crystal  space group  system  theory  remark  result
α-cristobalite SiO2(101) with 4.9 single silanols per nm²  -  O atom (in a molecule with no bond to the surface; bonded to C and Si; accepting an H bond from O; one of 4 alike) of intact adsorbed Si(OEt)4, coverage 0.61 per nm²  r2SCAN ΔSCF on r2SCAN+rVV10 geometries  not checked against measurements  shift in oxygen 1s binding energy from that of oxygen bonded to carbon and silicon in tetraethoxysilane vapour 0.75 eV; initial-state part of the O 1s shift (relative to O bonded to C and Si in gaseous Si(OEt)4) 1.41 eV; final-state (screening) part of the O 1s shift (relative to O bonded to C and Si in gaseous Si(OEt)4) -0.66 eV
non-crystalline InGaZnO$_{4}$  -  O atom (neighbours Ga at 1.87 Å (which has 4 O), In at 2.16 Å (5 O), In at 2.21 Å (5 O), In at 2.36 Å (5 O); 2.32 Å from the defect) at interstitial H (charge -1; as H on metal; nearest metals In at 2.1 Å, In at 2.1 Å, Zn at 2.7 Å, Ga at 2.7 Å and In at 2.7 Å)  r2SCAN ΔSCF  not checked against measurements; a learned potential made the glass; usually not the lowest form at this charge; without the cell's charged background, about 0.2 eV higher per unit of positive charge  core-electron binding energy shift ΔCEBE of O 1s from the O mean in the defect-free film -0.06 eV
HfO2/SiO2 on Si(001) (model 2)  -  O atom (bonded to 1 Si at 1.64 Å and 2 Hf at 2.10 to 2.40 Å; 1.3 Å into the amorphous SiO2 from the SiO2/HfO2 interface nearest the channel's upper face) in a stack  PBEsol ΔSCF on HSE06 geometries  atoms' shifts narrowly missed their lab check; one small model of the interface  O 1s BE shift (vs. mean line inside the a-SiO$_{2}$ on top of the channel) -0.46 eV; initial-state contribution to the O 1s core-level shift relative to the mean line position inside the amorphous SiO$_{2}$ on the upper face of the channel 0.17 eV; final-state contribution to the O 1s core-level shift relative to the mean line inside the amorphous SiO$_{2}$ on the upper face of the channel -0.63 eV
orthorhombic Hf$_{0.5}$Zr$_{0.5}$O$_{2}$(100) film on an amorphous SiO$_{2}$ substrate  -  O atom (bonded to 1 H at 0.97 Å, 1 Zr at 2.13 Å and 1 Hf at 2.18 Å; bonded to the added H; 1.1 Å into the orthorhombic Hf0.5Zr0.5O2 from the interface) at interstitial H (charge +1; 0.4 Å into the orthorhombic Hf0.5Zr0.5O2 from the interface) in a stack  r2SCAN ΔSCF on HSE06 geometries  atoms' shifts narrowly missed their lab check; one small model of the interface; the alloy is an ordered stand-in  O 1s CLS vs. the same atom with the defect absent 2.34 eV
m-HfO$_{2}$  -  silicon-for-hafnium substitution complexed with a vacant oxygen site (Si$_{Hf}$–Va$_{O}$), charge 0, on the O site with 3 Hf at 2.04 to 2.14 Å, atom: O with 1 Si at 1.70 Å and 2 Hf at 2.11 to 2.20 Å, 1.7 Å from the defect  PBEsol ΔSCF on r2SCAN geometries  such values missed their lab check  O 1s BE shift referenced to the same crystallographic site in the pristine host 0.48 eV; O 1s core-level shift with respect to the site-averaged pristine bulk value 0.25 eV
amorphous mixed oxide of indium, gallium and zinc in the atomic proportions 2:1:2  -  O atom (neighbours Ga at 1.82 Å (which has 4 O), Zn at 1.99 Å (4 O), In at 2.06 Å (5 O)), quenched sample no. 1, free of defects  r2SCAN ΔSCF  not checked against measurements; a learned potential made the glass  core-electron binding energy shift ΔCEBE of O 1s from the O mean in the defect-free film -0.11 eV
monoclinic ZrO$_{2}$  P2$_{1}$/c  lithium-for-zirconium substitution (Li$_{Zr}$), charge -3, atom: O with 2 Zr at 1.97 to 2.05 Å and 1 Li at 2.02 Å, 2.0 Å from the defect  PBEsol ΔSCF on r2SCAN geometries  such values missed their lab check  O 1s BE shift referenced to the same crystallographic site in the pristine host -1.11 eV; O 1s core-level shift with respect to the site-averaged pristine bulk value -1.33 eV
non-crystalline In$_{2}$O$_{3}$  -  O atom (of a hydroxyl; neighbours In at 2.23 Å (which has 6 O), In at 2.32 Å (6 O), In at 2.33 Å (6 O); H at 0.970 Å; 0.97 Å from the defect) at interstitial H (charge +1; as a hydroxyl; nearest metals In at 2.5 Å, In at 2.6 Å, In at 2.7 Å, In at 2.8 Å and In at 3.0 Å)  LAK ΔSCF on r2SCAN geometries  a learned potential made the glass; without the cell's charged background, about 0.2 eV higher per unit of positive charge  core-electron binding energy shift ΔCEBE of O 1s from the O mean in the defect-free film 2.06 eV
alpha-Al$_{2}$O$_{3}$  -  arsenic-for-aluminum substitution (As$_{Al}$), charge -2, atom: O with 3 Al at 1.82 to 1.91 Å and 1 As at 2.00 Å, 2.0 Å from the defect  PBEsol ΔSCF on r2SCAN geometries  such values missed their lab check  O 1s XPS chemical shift relative to the defect-free host -1.28 eV
amorphous mixed oxide of indium, gallium and zinc in the atomic proportions 4:2:3  -  O atom (neighbours Ga at 1.84 Å (which has 4 O), Ga at 1.84 Å (4 O), In at 2.20 Å (6 O)), quenched sample no. 3, free of defects  LAK ΔSCF on r2SCAN geometries  not checked against measurements; a learned potential made the glass  core-electron binding energy shift ΔCEBE of O 1s from the O mean in the defect-free film 0.36 eV
amorphous HfO$_{2}$ film on amorphous InGaZnO$_{4}$  -  O atom (bonded to 1 Ga at 1.97 Å and 2 In at 2.12 to 2.17 Å; 2.0 Å into the amorphous InGaZnO4 from the interface) in a stack  PBEsol ΔSCF on HSE06 geometries  atoms' shifts narrowly missed their lab check; one small model of the interface  O 1s binding energy shift relative to the average inside the amorphous InGaZnO$_{4}$ -0.08 eV; initial-state ΔBE(O 1s) vs. mean line in the a-InGaZnO$_{4}$ interior 0.10 eV; final-state contribution to the O 1s core-level shift relative to the mean line inside the amorphous InGaZnO$_{4}$ -0.18 eV
amorphous mixed oxide of indium, gallium and zinc in the atomic proportions 5:1:3  -  O atom (neighbours Ga at 1.89 Å (which has 4 O), Zn at 2.02 Å (4 O), In at 2.24 Å (6 O), In at 2.42 Å (5 O); 2.7 Å from the defect) at an O vacancy (charge 0; the missing O was bonded to 4 In; nearest metals In at 1.7 Å, In at 1.9 Å, In at 2.1 Å, In at 2.6 Å and Zn at 3.2 Å)  r2SCAN ΔSCF  not checked against measurements; a learned potential made the glass; it may ionize in a larger cell  core-electron binding energy shift ΔCEBE of O 1s from the O mean in the defect-free film -0.07 eV